Computed values

We ran CAM-B3LYP on Br_I in Tl6SI4 (P4/mnc) (1 in 16) and found that its calculated widest gap near the Fermi level is 4.754 eV and its calculated gap between filled and empty levels is 4.754 eV. In experiments on undoped Tl6SI4 (P4/mnc), the band gap is 2.04 eV (direct).

We ran HISS on the (001) surface of NbMn4P2 (P42/mnm) (5.4 Å film) and found that its calculated band gap is 0.00 eV.

We ran rVV10 on Be_Sb in tetradymite-type Sb2SeTe2 (1 in 14) (remark: doubtful) and found that its substitution energy is 0.73 eV.

When Ni_Sb⁰ in Ni6Sb (P4/mmm) (28-atom cell, Sb-rich) is calculated with r²SCAN+rVV10, the formation energy is 1.69 eV.

When In substituting for Al (next to 3 As and 1 Sb) in Ga2Al3As2Sb3 (R3m) (1 in 12) is calculated with HSE, the calculated widest gap near the Fermi level is 0.445 eV and the calculated gap between filled and empty levels is 0.445 eV.

When ordered HfPtS1.5Se2.5 (Cm) is calculated with GLLB-SC, the calculated smallest direct gap is 0.959 eV.

We ran GGA-PBEsol on Ga_Ru in Al3Ru2 (I4/mmm) (1 in 18) and found that its density of states within about 0.4 eV of the Fermi level is 0.273 states/eV per atom.

We ran LDA on a neutral Y vacancy in Y12Ni6Sn (Im-3) (38-atom cell, from the pure elements) (remark: doubtful: it includes the strain energy of another functional's geometry) and found that its formation energy is 3.08 eV.

We ran r²SCAN+SOC on P_Sb (site 3 of 3) in ordered In0.2Ga0.8As0.4Sb0.6 (R3m) (1 in 9) and found that its density of states within about 0.4 eV of the Fermi level is 0.020 states/eV per atom.

We ran r²SCAN on Pt3NiSc4Se14 (R-3m) and found that its energy of mixing from Sc2Ni2Se7 and Sc2Pt2Se7 in the Fd-3m structure is 4.322 meV/atom.

We ran LDA on a (010)-oriented film of Sn2In3Mg (about 14 Å thick (on the ordered crystal's own axes)) and found that its calculated band gap is 0.00 eV.

We ran r²SCAN on a (0001)-oriented film of Cu3Pd3Cr (about 11 Å thick (on the ordered crystal's own axes), with Ti for the outermost Cr) and found that its magnetic moment is 0.33 μB per atom.

When a CoRh(110) slab (P4mm) (3.7 Å film) is calculated with HSE, the magnetic moment is 1.73 μB per atom.

We ran HSE on a KCNSe(010) slab (P21/c) (7.5 Å film) and found that its electron affinity is 1.45 eV.

We ran r²SCAN on an In3Ni7(010) slab (C2/m) (5.7 Å film) and found that its surface energy is 1.66 J/m².

We ran HSE on V_Cu⁰ (4-fold site) in Cu7SrO12 (Im-3) (40-atom cell) and found that its density of states within about 0.4 eV of the Fermi level is 0.251 states/eV per atom.

When an ordered LiBaP0.5Sb0.5(11-20) slab (P-6m2) (7.0 Å film) is calculated with HSE, the mean distance to the nearest neighbour is 2.719 Å, the distance between the film's outermost nuclei is 6.952 Å and the shortest distance between two atoms is 2.240 Å.

We ran SG4 on Ag3GeTe4 (Pmn21) and found that its density of states within about 0.4 eV of the Fermi level is 0.498 states/eV per atom.

When BiPd4BaP2 (P4/mmm) is calculated with r²SCAN+SOC, the density of states within about 0.4 eV of the Fermi level is 0.603 states/eV per atom.

We ran HSE on Cd_Zn (site 4 of 4) in ordered Hg0.5Zn0.5Se (P3m1) (1 in 12) (remark: doubtful: it includes the strain energy of another functional's geometry) and found that its substitution energy is 0.10 eV.

When the (110) surface of RbAuC2 (P4/mmm) (15.8 Å film) is calculated with HSE, the ionization energy is 5.34 eV.

When Hf_Zr (12-fold site) in ordered Zr0.75Ti0.25Rh (P4/mmm) (1 in 12) is calculated with HSE, the density of states within about 0.4 eV of the Fermi level is 0.656 states/eV per atom.

When Mo6S7Br (P1) (close pair) is calculated with r²SCAN, the interaction energy of the pair (negative for attraction) is 0.522 eV.

When a free-standing 2D crystal of Mo3Nb2Se10 (Cm) (1 layer) is calculated with HSEsol (remark: doubtful: this k-mesh is coarse for a metal), the electron affinity is 5.38 eV.